Calculated properties

At the DFT-PBEsol level, BaMg₂AgZn intermetallic [#107] shows a ΔE_f of -0.18 eV atom⁻¹. At the mBEEF level, Ga₂InNAs₂ [#44] (remark: doubtful: it includes the strain energy of another functional's geometry) shows a ΔE_f of -0.15 eV atom⁻¹. According to DFT-r2SCAN, tantalum phosphide (TaP) [#189] has a ΔE_f of -0.42 eV atom⁻¹. At the DFT-PBEsol level, ordered Ta₀.₅Nb₀.₅GeSi [#12] shows a ΔE_f of -0.41 eV atom⁻¹. According to r2SCAN+D3(BJ), ordered In₂Se₂.₅S₀.₅ [#8] has a ΔE_f of -0.70 eV atom⁻¹. According to PET-OMAD-S (machine-learned potential), Cd₃ZnMg₂Se₄Te₂ [#8] has a ΔE_f of -0.65 eV atom⁻¹. At the DFT-r2SCAN level, HfNbIn [I4mm] shows a ΔE_f of -0.09 eV atom⁻¹. According to DFT-r2SCAN, Sn₃Si₂Ge [#44] has a ΔE_f of 0.09 eV atom⁻¹. According to r2SCAN+rVV10, Nb₂RuNiSn₂ intermetallic [#122] has a ΔE_f of -0.36 eV atom⁻¹. According to r2SCAN-L, Ti₂CuNi₃Al₂ intermetallic [#115] has a ΔE_f of -0.55 eV atom⁻¹. At the SevenNet-l3i5 (machine-learned potential) level, scandium gallium oxide (Sc₃GaO) [#221] shows a ΔE_f of -1.66 eV atom⁻¹. According to DFT-HSE06, ordered Tl₂S₀.₅Se₀.₅ [#12] (remark: doubtful: it includes the strain energy of another functional's geometry) has a ΔE_f of -0.37 eV atom⁻¹. According to SevenNet-l3i5 (machine-learned potential), Cu2HgSnS2Se2 [C2] has a ΔE_f of -0.29 eV atom⁻¹. At the DFT-PBEsol level, NbVCo2Sb2 [P-4m2] shows a ΔE_f of -0.25 eV atom⁻¹. At the r2SCAN+SOC level, sodium actinium lanthanum selenide (Na₂AcLaSe₄) [#10] (remark: doubtful: it includes the strain energy of another functional's geometry) shows a ΔE_f of -2.01 eV atom⁻¹. According to DFT (LDA), RhNbO4 [I41md] has a ΔE_f of -2.15 eV atom⁻¹. At the N12 level, AuRbKBr₃Cl [#6] shows a ΔE_f of -1.07 eV atom⁻¹. According to DFT-PBEsol, magnesium yttrium platinum germanide (MgYPtGe₂) [#119] has a ΔE_f of -0.80 eV atom⁻¹. At the BEEF-vdW level, strontium scandium niobium oxide (Sr₂ScNbO₆) [#225] shows a ΔE_f of -3.21 eV atom⁻¹. At the DFT-HSE06 level, silver manganese indium selenide (AgMnInSe₃) [#1] shows a ΔE_f of -0.71 eV atom⁻¹. At the LAK level, sodium copper aluminum oxide (NaCuAl₂O₄) [#166] (1 + 1 superlattice) shows a ΔE_f of -2.47 eV atom⁻¹. According to RPA@r2SCAN, Ba₂NCl [#166] has a ΔE_f of -1.55 eV atom⁻¹. According to SCAN, Mg7Zn [P-6m2] has a ΔE_f of -0.02 eV atom⁻¹. According to vdW-DF2, Li2PbF6 [P-31m] has a ΔE_f of -2.66 eV atom⁻¹.